DFT results

Ti-Au-In compound Ti3Au2In3 in P-62m | DFT (r2SCAN) | Au NQCC (absolute value) 13.0 MHz | frequency of the uppermost Au NQR line 7.31 MHz
ZrPd3Au2 in Cmmm | DFT (r2SCAN) | Au NQCC (absolute value) 140 MHz | frequency of the uppermost Au NQR line 70.0 MHz
MgAu2Al in P4/mmm | DFT (r2SCAN) | Mg NQCC (absolute value) 0.195 MHz | frequency of the uppermost Mg NQR line 0.059 MHz | electric field gradient Vzz at Au -0.98 ×10²¹ V/m² | ηQ(Au) 0.00
SrAuIn4 in Cmcm | DFT (r2SCAN) | Au NQCC (absolute value) 35.4 MHz | frequency of the uppermost Au NQR line 18.4 MHz
yttrium ruthenium antimonide (Y6RuSb2) in P-62m | r2SCAN+rVV10 | Sb NQCC (absolute value) 33.6 MHz
Zr3NiRhAuAl3 in P-6 | DFT (r2SCAN) | Au NQCC (absolute value) 284 MHz | frequency of the uppermost Au NQR line 142 MHz
Ba-Ir-Pd-Ga compound Ba2IrPdGa6 in R-3m | DFT (r2SCAN) | Ir NQCC (absolute value) 98.5 MHz | frequency of the uppermost Ir NQR line 49.2 MHz
C14H18Cl2HgN2 in P-4b2 | r2SCAN+rVV10 | Hg NQCC (absolute value) 270 MHz | frequency of the uppermost Hg NQR line 135 MHz